DFT results

ordered Sn0.5Ge2.5N4 (space group I-4, No. 82), neutral missing Ge atom (site 2 of 2), 28 atoms/cell by DFT (PBEsol) => calculated electronic gap between occupied and empty levels 0.000 eV
Al2In5As4Sb3 (space group Cm, No. 8) by SOGGA11 => calculated electronic gap between occupied and empty levels 0.000 eV
VCa2N3 (space group Cmc21, No. 36), substitutional C impurity at the N site (4-fold site), substitution level 1/18 by r2SCAN meta-GGA => calculated electronic gap between occupied and empty levels 0.924 eV
stannite SnCdCu2Se4, substitutional Nb impurity at the Cu site, substitution level 1/8 by r2SCANh (remark: doubtful: the moment doesn't fit the electron count, so bands are partly filled on this k-mesh) => calculated electronic gap between occupied and empty levels 0.000 eV, total magnetic moment per cell 0.750 μB, maximum site-projected spin moment 0.915 μB
ordered Si0.5Ge0.375Sn0.125 (space group Amm2, No. 38), neutral missing Si atom (next to 2 Ge, 1 Si and 1 Sn), 32 atoms/cell by GFN1-xTB (tight binding) => calculated electronic gap between occupied and empty levels 0.000 eV
In2GaPAs2 (space group Pm), Ge substituting for As (site 4 of 4), 1 in 8 by r2SCAN+rVV10 => calculated electronic gap between occupied and empty levels 0.000 eV
GaAl6P7 (space group R3), neutral Al vacancy (site 2 of 2), 28-atom cell by r2SCAN0 => calculated electronic gap between occupied and empty levels 1.818 eV, total magnetic moment per cell 3 μB, maximum site-projected spin moment 0.316 μB
ordered Si0.5Sn0.5 (space group C2, No. 5), neutral missing Sn atom (site 3 of 3), 30 atoms/cell by r2SCAN meta-GGA => calculated electronic gap between occupied and empty levels 0.000 eV
Be2PN3 (space group Cmc21, No. 36), substitutional Se impurity at the N site (next to 3 Be and 1 P), substitution level 1/18 by r2SCAN meta-GGA => calculated electronic gap between occupied and empty levels 0.807 eV
AlGa6As4Sb3 (space group P1, No. 1), substitutional Sn impurity at the As site (site 2 of 4), substitution level 1/8 by DFT (PBEsol) => calculated electronic gap between occupied and empty levels 0.000 eV
stannite ZnCu2GeSe4 by r2SCAN+rVV10 => calculated electronic gap between occupied and empty levels 0.116 eV
KCsSb3 (space group Fmmm, No. 69), substitutional Rb impurity at the K site, substitution level 1/6 by r2SCAN+rVV10 => calculated electronic gap between occupied and empty levels 0.074 eV
Ga3In4Sb7 (space group Cm, No. 8), neutral Sb-on-Ga antisite (site 1 of 3), 42 atoms/cell by DFT-LDA => calculated electronic gap between occupied and empty levels 0.000 eV
AgPd3S4 (space group P42/m, No. 84), neutral interstitial S, 32 atoms/cell by r2SCAN+rVV10 => calculated electronic gap between occupied and empty levels 0.000 eV
Ti11PbAl4O2 (space group P4mm), middle pair by HSE06 hybrid DFT => calculated electronic gap between occupied and empty levels 0.000 eV
Cu3PSe4 (space group Pmn21, No. 31), substitutional Sn impurity at the Se site (site 2 of 3), substitution level 1/16 by r2SCAN+D3(BJ) => calculated electronic gap between occupied and empty levels 0.000 eV